DFT results

compound; symmetry; system; theory; γ_surf [J/m2]
Fe6CoAl; P4/mmm; (112) surface; r2SCAN meta-GGA; 2.41